Computed values

compound & space group & case & method & remark & result \\
\hline
gaseous MoOCl(OiPr) & - & name: chloro(isopropoxo)oxomolybdenum & ωB97X-D3(BJ) & - & Hirshfeld charge on Mo 0.73 e; q_Hirshfeld(terminal O on central Mo) -0.35 e; Hirshfeld charge on Cl -0.26 e; OiPr Hirshfeld charge -0.12 e; Hirshfeld ρ_s(Mo) 1.81; Hirshfeld spin density on the terminal O of the central Mo atom -0.02 \\
Mo(110) with adsorbed CF₃COOH and no other surface species or termination layer & - & molecular adsorption, coverage 0.89 nm⁻² & r2SCAN+rVV10 & - & distortion energy of the surface on adsorption 0.22 eV; adsorbate contribution to the deformation energy 3.54 eV; interaction energy (E_int) of the distorted fragments, adsorbate and surface -6.15 eV; nonlocal dispersion component of E_ads -0.44 eV \\
amorphous SiO2 with 4.1 OH per nm² & - & reaction [C4H9O3P]H* + HfCl4 → [C4H9O3P]HfCl3* + HCl at a full inhibitor layer of butylphosphonic acid (bound by BuPO3H2 + OH* → PC4H10O3* + H2O; 3.4 per nm²), 1.45 nm² cell & rev-vdW-DF2//r2SCAN+rVV10 & not checked against measurements; a chelated product may be lower; one patch of a glass that a learned potential made; the slab has a lower form & ΔE_rxn (separated reactants → adsorbed products) -0.91 eV \\
Ga(NMe2)3 adsorbed on amorphous InGaZnO4 with 6.9 OH per nm² & - & molecular adsorption, coverage 0.86 nm⁻² & r2SCAN+rVV10 & one small patch, and a learned potential made the glass; the surface is metastable, as it has a lower form; a bond of the surface opens & distortion energy of the surface on adsorption 2.26 eV; adsorbate contribution to the deformation energy 1.62 eV; interaction energy (E_int) of the distorted fragments, adsorbate and surface -6.78 eV; nonlocal dispersion component of E_ads -0.66 eV \\
SrTiO₃ in its perovskite form & - & (001) film at +3% biaxial strain, space group Ima2, pseudocubic axes a ≤ b, single domain at 0 K and fixed strain & r2SCAN+rVV10 with PBEsol's Born charges and ε∞ & this method missed its lab check; the cell is polar, so this may be a frozen ferroelectric's response; omits the quantum motion that keeps real SrTiO3 non-polar & lowest principal static dielectric constant 30.1; second-largest principal static dielectric constant 61.4; max. principal static k-value 64.1 \\
the reaction cyclo[C(C)CCHCHCH]* → CCHCHCHCC* on Ir(211) & - & - & harmonic transition-state theory on RPBE//rev-vdW-DF2 & - & lg(k_fwd/s⁻¹) at 200 °C -1.9; lg(k_fwd/s⁻¹) at 300 °C 0.8; lg(k_fwd/s⁻¹) at 400 °C 2.7; 300 °C reverse rate constant, log10(k/s⁻¹) 1.9 \\
β-Si₃N₄ & - & Cᵢ, charge -1, spin 1/2, about Cs symmetry, nucleus: Si with 3 N at 1.72 to 1.74 Å and 1 C at 1.85 Å, 2.52 Å from the atom with the most spin, mean of 2 alike & hybrid DFT (HSE06) & - & Voronoi spin population of the atom 0.030 electrons; spin-up minus spin-down s occupation in the atom's PAW sphere 0.011 electrons; p-orbital spin population in the atom's PAW sphere 0.012 electrons; integrated d spin density inside the atomic PAW sphere 0.002 electrons \\
zinc-blende BP & - & Si_P, N_defect = 1e20 cm^-3, charge state -1, free-carrier scattering omitted & HSE06 (partly with r2SCAN force constants) + T-matrix and Boltzmann transport & the same calculation in r2SCAN missed its lab check on dopants that give free carriers; the change in the bonds probably reaches beyond the atoms calculated & mean phonon relaxation rate due to defect scattering at 1.5 THz 0.0017 ns⁻¹; mean phonon relaxation rate due to defect scattering at 2 THz 0.0053 ns⁻¹; mean phonon relaxation rate due to defect scattering at 3 THz 0.026 ns⁻¹; mean phonon relaxation rate due to defect scattering at 4 THz 0.085 ns⁻¹; mean phonon relaxation rate due to defect scattering at 6 THz 0.86 ns⁻¹; mean phonon relaxation rate due to defect scattering at 8 THz 6.9 ns⁻¹ \\
La3RuI3 & P21/m & r2SCAN structure, axes b < a < c & DFT (r2SCAN) & without dispersion, so weakly bound layers or chains may lie too far apart; its Fermi surface is small, so slight doping could change this greatly; it has a gap, or nearly one, in some functional, so may be no metal & ⟨v_F⟩ 2.89 ×10⁵ m/s \\
sinoite (Si₂N₂O) & - & Zn_Si, overall spin moment 3 μB when the defect charge is +1, 2 μB when it is 0, metastable arrangement when it is 0 & hybrid DFT (HSE06) & the spin is unsure; such barriers missed their lab check, and real ones can be far lower & hole capture barrier E_b (classical, CCD, initial charge state q = 0) 0.02 eV; Marcus barrier height for hole trapping at the defect with charge 0 0.02 eV \\
AlN & - & Cᵢ, charge 0, spin 1, about Cs symmetry, nucleus: Al with 4 N at 1.87 to 1.90 Å, 4.59 Å from the atom with the most spin, mean of 2 alike & hybrid DFT (HSE06) & the ground state is unsure; the isotropic part lacks core polarization & isotropic hyperfine parameter a for ²⁷Al 5.33 MHz; b(²⁷Al) = (A_∥ − A_iso)/2 0.45 MHz \\
cubic RhSi & P2₁3 & freestanding 1.08 nm thick membrane with (111) surface orientation, made, asymmetric slab of 16 atomic layers, Rh-terminated top surface cut 0.81 Å above the next Si layer, T = 300 K, transport along [12̄1] & PBEsol on rescaled r2SCAN geometries & not checked against measurements & ballistic electrical conductance per unit transverse length 2.88 G₀/nm; ballistic conductance per unit cross-sectional area 0.207 ×10¹⁵ S/m²; ballistic conductance per unit area relative to bulk 2.04; relative conductivity σ/σ_bulk (constant-τ approximation, same τ for both) 0.966 \\
bromellite (BeO) & - & In_Be & hybrid DFT (HSE06) & - & shortest In–O separation, defect charge -3 2.19 angstrom; In dopant offset from the lattice site at q = -3 0.23 angstrom \\
CC(O)CC(CF₃)O* → CC(O)CC(CF₂)O* + F* on the Al-terminated θ-CuAl₂(001) surface & - & - & optB88-vdW//rev-vdW-DF2 & the same calculation in rev-vdW-DF2 missed its lab check; the surface itself rearranges & E_TS − E_IS, with the adsorbed reactant as initial state 0.20 eV \\
DEA reaction of an isolated Pt(CO) molecule yielding Pt⁻ and neutral CO & - & - & PBE0-D3(BJ)//ωB97X-D3(BJ) & not checked against measurements; includes a large, rough spin-orbit shift & thermochemical threshold at 0 K 1.06 eV \\
single In impurity atom in a bond-switched amorphous SiO₂ network at ordinary density & - & averaged over the lowest-energy site in each cell & PBEsol on r2SCAN geometries & not checked against measurements; the glass is a bond-switching model; inside a band & transition level ε(3+/2+) measured from the VBM -0.43 eV; transition level ε(2+/+) measured from the VBM -0.40 eV \\
H₂O₂ + GeF₃(SiH₃) → H₂O + GeF₃(OSiH₃) (in water) & - & undissociated solutes at 1 mol L⁻¹ in pure water, no explicit solvent molecules & r2SCAN-D4/SMD//B3LYP-D4 & checked against only a few measurements & Δ_rG(25 °C) -396.6 kJ/mol \\
hydrogenated amorphous carbon with 36 atomic percent hydrogen (simulated as C₉₆H₅₄) & - & one NO molecule, most stable site in a single supercell, center 2.25 Å from the nearest unperturbed host atom, shortest guest–host distance d(O–H) = 2.31 Å, static & r2SCAN+rVV10 & the glass is a bond-switching model; the search can miss sites where the gas takes an electron or reacts & net AIM charge on the molecule -0.14 e; spin moment on the molecule normalized to the free-molecule value 1; bond distance within the molecule 1.176 angstrom; max. glass-atom displacement 0.16 angstrom; ΔE_strain of the amorphous host 0.02 eV \\
aqueous reaction Si(NHSiH₃)(NH₂)₂-NH₂ + HF₂⁻ (Si–N scission, SiN_x cluster model) & - & microsolvated by 3 extra waters, 1 mol/L etchant, associative route & ωB97M-V/SMD//B3LYP-D4 & this method missed its lab check & ΔG(separated reactants → reactant complex) at 25 °C 18.3 kJ/mol; activation free energy from the separated reactants to the first transition state (Si–F bond formation) at 25 °C 27.4 kJ/mol; Gibbs energy of the addition intermediate at 25 °C measured from the isolated reactants -25.0 kJ/mol; ΔG‡(TS2) with respect to the separated reactants for Si–N bond scission at 25 °C -16.9 kJ/mol; ΔG_PC relative to isolated reactants (T = 25 °C) -33.9 kJ/mol \\
free pair of neutral germanium and lead atoms & - & best candidate found for the electronic ground state & scalar-relativistic r2SCAN & - & highest occupied orbital eigenvalue ε_H at 0.35 Å -3.66 eV; highest occupied orbital eigenvalue ε_H at 0.4 Å -5.24 eV; highest occupied orbital eigenvalue ε_H at 0.45 Å -2.35 eV; highest occupied orbital eigenvalue ε_H at 0.5 Å -2.86 eV; highest occupied orbital eigenvalue ε_H at 0.6 Å -2.68 eV; highest occupied orbital eigenvalue ε_H at 0.7 Å -2.72 eV \\
aqueous reaction between HF and SiH₃-Cl that breaks the Si–Cl bond & - & microsolvated by 3 extra waters, 1 mol/L etchant, associative route & PBE0-D3(BJ)/SMD//B3LYP-D4 & this method missed its lab check; the change with temperature is unreliable; rough, as its top isn't a saddle & log₁₀(k_TST/s⁻¹) per bond (80 °C, [etchant] = 1 M) 5.4 \\
Hf_W–V_S complex in free-standing monolayer 2H-WS₂ & - & - & hybrid DFT (HSE06) & depends on the cell's size; such values missed their lab check & transition level ε(+/0) measured from the VBM -0.15 eV; transition level ε(+/0) measured down from the CBM 2.51 eV; ε(+1/0) − E_vac -6.26 eV \\
Si(100)-(2×1), with one H on each dimer atom & - & etch step (*Si)SiBr3 + HBr(g) → *SiH + SiBr4(g) (HBr breaking the last Si-Si back bond; once the site has reacted with 2 HBr), 1.18 nm² cell & r2SCAN+rVV10 & may include the relief of strain in an etched pit & shift in the out-of-plane dipole per cell relative to the pre-step surface (positive toward vacuum, after reaction and loss of any volatile product) 0.18 e Å \\
one Pt atom on free-standing monolayer 1H-WSe2 with one W vacancy & - & - & RPBE on r2SCAN+rVV10 geometries & not checked against measurements; leaving the opening costs more & through-sheet diffusion barrier from above, starting at the landing site 0.12 eV; activation energy for passing through the sheet from below, starting from the landing site 0.12 eV \\
wurtzite-type AlN with calcium substituted on 8.33% and silicon on 8.33% of the cation sites & - & (0001) film, +1% biaxial strain, one Al₄₀Ca₄Si₄N₄₈ SQS & r2SCAN+rVV10 & not checked against measurements & static dielectric constant perpendicular to c at fixed strain 8.59; c-axis static dielectric constant, strain-clamped 10.12 \\
gaseous VF4 & - & name: vanadium tetrafluoride & B2GP-PLYP-D3(BJ)//ωB97X-D3(BJ) & not checked against measurements; a structure keeps a stray imaginary mode & vertical ionization energy 10.41 eV; adiabatic ionization potential 10.19 eV; vertical first electron affinity 2.23 eV; electron affinity (adiabatic) 3.12 eV \\
lone cesium atom on a free-standing one-layer 1H-MoS₂ membrane with one missing S atom in the top face & - & adsorbed state reached from the upper face, periodic substrate layer of 80 atoms & HSE06+rVV10 on r2SCAN+rVV10 geometries & - & E_HOMO vs. vacuum level on the side with the atom -4.87 eV; LUMO energy referenced to vacuum at the atom-bearing face -3.65 eV \\
CoSi2 & Fm-3m & free-standing 0.46 nm diameter [110] nanowire, 5 atoms per repeat, as Co2Si3, 300 K, current along the wire & DFT (r2SCAN) & not checked against measurements; magnetic here, unlike the bulk, perhaps spuriously; functionals differ widely on its moments; a lower magnetic state may have been missed & ballistic-limit conductance (chemical potential shift Δμ = -0.2 eV) 3.45 G₀; ballistic-limit conductance (chemical potential shift Δμ = -0.1 eV) 3.48 G₀; ballistic-limit conductance (chemical potential shift Δμ = +0.1 eV) 2.96 G₀; ballistic-limit conductance (chemical potential shift Δμ = +0.2 eV) 3.01 G₀ \\
gaseous SnF2(OH)2 & - & name: difluorodihydroxotin & binary-encounter-Bethe (BEB) theory on Hartree-Fock orbitals with an ωB97M-V threshold & not checked against measurements & 200 eV total electron ionisation (EI) cross-section 7.17 Å²; 500 eV total electron ionisation (EI) cross-section 4.61 Å²; 1000 eV total electron ionisation (EI) cross-section 2.90 Å² \\
a free-standing (100) film of 6 cation layers cut from antipolar orthorhombic (Pbca) HfO2 & - & indexed on a 10.0 × 5.2 × 5.0 Å cell, with 2 HCl taken up on each face per 26 Å² cell & one-shot HSE06 on r2SCAN+rVV10 orbitals and geometries & not checked against measurements; sensitive to the arrangement of H & ionization potential change ΔI compared with the bare slab (bulk valence band top to vacuum level, both faces averaged) 0.90 eV \\
reaction Zn(C2H5)(acac)* → Zn(acac)* + C2H5* on Ni(111) & - & acac: acetylacetonate & harmonic transition-state theory on RPBE//rev-vdW-DF2 & no saddle, as the path falls straight to the products & lg(k_rev/s⁻¹) at 300 °C, site-normalised, unit coverages -0.4; log10 of the reactive sticking probability at 300 °C -15.9 \\
gas-phase dissociative attachment (e + ZrF₄(C₂H₄) → C₂H₄ + ZrF₄⁻) & - & - & PBE0-D3(BJ)//ωB97X-D3(BJ) & not checked against measurements & thermochemical threshold at 0 K -0.25 eV \\